bare Ru(0001), reaction Ru(EtCp)2 → C14H17Ru* + H* (by C-H scission; Ru(EtCp)2 = bis(ethylcyclopentadienyl)ruthenium) at a full inhibitor layer of pinacolborane (bound by HBpin → BC6H12O2* + ½ H2; 2.5 per nm²), less one molecule per cell,, 1.57 nm² cell, gas at 10 Pa / transition-state theory on rev-vdW-DF2//r2SCAN+rVV10 (remark: not checked against measurements; a spectator ligand has slipped on or left its metal; an unconfirmed saddle; assumes that the H is carried off; with estimated vibrations) / log10(net TOF / s⁻¹) at 150 °C, without competing reactions: 3.5 / log10(net TOF / s⁻¹) at 250 °C, without competing reactions: 2.5 / log10(net TOF / s⁻¹) at 350 °C, without competing reactions: 1.9
wurtzite CoO(0001) with 5.7 bridging OH per nm² (a model of native cobalt oxide), reaction O-H* + HfCl4 → O-HfCl3* + HCl at a full inhibitor layer of (dimethylamino)trimethylsilane (bound by SiMe3(NMe2) + H* → SiC3H9* + C2H7N; 2.8 per nm²), 10 Pa gas pressure, 1.40 nm² cell / transition-state theory on HSE06-D3(BJ)//r2SCAN+rVV10 (remark: not checked against measurements; from a constrained structure, not a true saddle; other bonds change too; the inhibitors move aside, over an unknown barrier; the top may be a constrained point on the way into the layer; with estimated vibrations) / log10(net TOF / s⁻¹) at 150 °C, without competing reactions: -15.5 / log10(net TOF / s⁻¹) at 250 °C, without competing reactions: -12.9 / log10(net TOF / s⁻¹) at 350 °C, without competing reactions: -11.2
W(110) surface covered by half a monolayer of oxygen on triply coordinated sites in a (2×1) pattern, reaction MoCl5 → MoCl4* + Cl*, 10 Pa gas pressure, 1.13 nm² cell / transition-state theory on optB88-vdW//r2SCAN+rVV10 (remark: r2SCAN+rVV10 missed its lab check on sticking probabilities; an upper limit; no saddle was found) / log10(net TOF / s⁻¹) at 150 °C, without competing reactions: 4.2 / log10(net TOF / s⁻¹) at 250 °C, without competing reactions: 4.1 / log10(net TOF / s⁻¹) at 350 °C, without competing reactions: 4.1 / log10(net TOF / s⁻¹) at 450 °C, without competing reactions: 4.1
bare TiN(100), reaction Ru(chd)(CO)3 → Ru(chd)(CO)2* + CO* (Ru(chd)(CO)3 = tricarbonyl(1,3-cyclohexadiene)ruthenium) at a full inhibitor layer of 3-hexyne (bound by hexyne → C6H9* + ½ H2; 2.8 per nm²), 1.78 nm² cell, gas at 10 Pa / transition-state theory on rev-vdW-DF2//r2SCAN+rVV10 (remark: not checked against measurements; from a constrained structure, not a true saddle; the product can fall back, so it assumes a further step that takes 1 s; with estimated vibrations) / log10(net TOF / s⁻¹) at 150 °C, without competing reactions: -25.0 / log10(net TOF / s⁻¹) at 250 °C, without competing reactions: -23.1 / log10(net TOF / s⁻¹) at 350 °C, without competing reactions: -21.9
NH2-functionalized α-cristobalite SiO2(101) (4.9 groups nm⁻²), reaction Mo(CO)6 → MoC6O6(NH2)* (in which the surface's Si-N bond parts, with what it took from the surface in brackets), 10 Pa gas pressure, 1.63 nm² cell / transition-state theory on r2SCAN+rVV10 (remark: this method missed its lab check on sticking probabilities; the product can fall back, so it assumes a further step that takes 1 s; the slab has a lower form; the surface is metastable, as it has a lower form; with estimated vibrations) / log10(net TOF / s⁻¹) at 150 °C, without competing reactions: -12.9 / log10(net TOF / s⁻¹) at 250 °C, without competing reactions: -10.4 / log10(net TOF / s⁻¹) at 350 °C, without competing reactions: -9.7 / log10(net TOF / s⁻¹) at 450 °C, without competing reactions: -10.2
amorphous HfO2 with 6.7 F per nm², reaction [C6H6N]H* + Ru(EtCp)2 → [C6H6N]Ru(EtCp)* + EtCpH (Ru(EtCp)2 = bis(ethylcyclopentadienyl)ruthenium) at a full inhibitor layer of aniline (bound by aniline → aniline*; 3.3 per nm²), less one molecule per cell,, 1.19 nm² cell, gas at 10 Pa / transition-state theory on r2SCAN+rVV10 (remark: not checked against measurements; an unconfirmed saddle; one patch of a glass that a learned potential made; other bonds change too; the slab has a lower form; with estimated vibrations) / log10(net TOF / s⁻¹) at 150 °C, without competing reactions: -25.7 / log10(net TOF / s⁻¹) at 250 °C, without competing reactions: -21.0 / log10(net TOF / s⁻¹) at 350 °C, without competing reactions: -17.8
hydroxylated monoclinic ZrO2(-111) with 4.5 bridging OH nm⁻², reaction Ru(acac)2(CO)2 → Ru(acac)(CO)2* + acac* (Ru(acac)2(CO)2 = bis(acetylacetonato)dicarbonylruthenium), 10 Pa gas pressure, 1.33 nm² cell / transition-state theory on optB88-vdW//r2SCAN+rVV10 (remark: r2SCAN+rVV10 missed its lab check on sticking probabilities; a higher saddle may lie on the way; crowded by its periodic images; includes a rearrangement of the surface; the adsorbed molecule has a nearly broken bond; the product can fall back, so it assumes a further step that takes 1 s) / log10(net TOF / s⁻¹) at 150 °C, without competing reactions: -2.5 / log10(net TOF / s⁻¹) at 250 °C, without competing reactions: 0.2 / log10(net TOF / s⁻¹) at 350 °C, without competing reactions: -0.9 / log10(net TOF / s⁻¹) at 450 °C, without competing reactions: -3.1
OH-terminated amorphous Al2O3 (7.2 OH nm⁻²), reaction MoCl5 → MoCl4* + Cl* at a full inhibitor layer of benzoic acid (bound by PhCOOH + OH* → C7H5O2* + H2O; 4.5 per nm²), less one molecule per cell,, 10 Pa gas pressure, 1.11 nm² cell / transition-state theory on rev-vdW-DF2//r2SCAN+rVV10 (remark: not checked against measurements; a product has no bond to the surface, and might desorb; a surface atom is drawn up, over an unknown barrier; from a constrained structure, not a true saddle; one patch of a glass that a learned potential made; the product can fall back, so it assumes a further step that takes 1 s; the slab has a lower form; with estimated vibrations) / log10(net TOF / s⁻¹) at 250 °C, without competing reactions: -9.4 / log10(net TOF / s⁻¹) at 400 °C, without competing reactions: -8.1 / log10(net TOF / s⁻¹) at 550 °C, without competing reactions: -8.9
bare Cu(111), reaction Co(CO)3(NO) → Co(CO)3* + NO* at a full inhibitor layer of butanethiol (bound by BuSH → C4H9S* + ½ H2; 6.1 per nm²), less one molecule per cell,, 1.48 nm² cell, gas at 10 Pa / transition-state theory on optB88-vdW//r2SCAN+rVV10 (remark: not checked against measurements; a higher saddle may lie on the way; no saddle was found; the product can fall back, so it assumes a further step that takes 1 s; the products lie above the transition state; with estimated vibrations) / log10(net TOF / s⁻¹) at 150 °C, without competing reactions: -27.9 / log10(net TOF / s⁻¹) at 250 °C, without competing reactions: -25.0 / log10(net TOF / s⁻¹) at 350 °C, without competing reactions: -23.1
La2O3(0001) (hexagonal, hydroxylated, 10.0 OH/nm²), reaction Ru(EtCp)2 → Ru(EtCp)* + EtCp* (Ru(EtCp)2 = bis(ethylcyclopentadienyl)ruthenium), 10 Pa gas pressure, 1.20 nm² cell / transition-state theory on rev-vdW-DF2//r2SCAN+rVV10 (remark: this method missed its lab check on sticking probabilities; crowded by its periodic images; the product can fall back, so it assumes a further step that takes 1 s; the saddle covers only part of the step; the slab has a lower form; the surface has many forms, and lower ones may exist; with estimated vibrations) / log10(net TOF / s⁻¹) at 150 °C, without competing reactions: -31.2 / log10(net TOF / s⁻¹) at 250 °C, without competing reactions: -28.0 / log10(net TOF / s⁻¹) at 350 °C, without competing reactions: -25.9 / log10(net TOF / s⁻¹) at 450 °C, without competing reactions: -24.3
OH/H-terminated Si0.5Ge0.5(100) (Si-OH and Ge-H on every dimer, alternating from side to side along the row), reaction O-H* + Hf(NMe2)4 → O-Hf(NMe2)3* + HNMe2 (Hf(NMe2)4 = tetrakis(dimethylamido)hafnium), 10 Pa gas pressure, 1.22 nm² cell / transition-state theory on rev-vdW-DF2//r2SCAN+rVV10 (remark: this method missed its lab check on sticking probabilities; an upper limit; no saddle was found; one random arrangement of the alloy) / log10(net TOF / s⁻¹) at 150 °C, without competing reactions: 4.1 / log10(net TOF / s⁻¹) at 250 °C, without competing reactions: 4.1 / log10(net TOF / s⁻¹) at 350 °C, without competing reactions: 4.0 / log10(net TOF / s⁻¹) at 450 °C, without competing reactions: 4.0
bare Mo(110), reaction [C5H13O2Si]* + Ru(tmm)(CO)3 → [C5H13O2Si]Ru(tmm)(CO)2* + CO (Ru(tmm)(CO)3 = tricarbonyl(trimethylenemethane)ruthenium) at a full inhibitor layer of trimethoxy(propyl)silane (bound by Si(nPr)(OMe)3 → SiC5H13O2* + CH2O* + ½ H2; 2.0 per nm²), 1.54 nm² cell, gas at 10 Pa / transition-state theory on r2SCAN+rVV10 (remark: not checked against measurements; from a constrained structure, not a true saddle; the final products' energy is unknown; with estimated vibrations) / log10(net TOF / s⁻¹) at 150 °C, without competing reactions: -18.8 / log10(net TOF / s⁻¹) at 250 °C, without competing reactions: -15.8 / log10(net TOF / s⁻¹) at 350 °C, without competing reactions: -13.7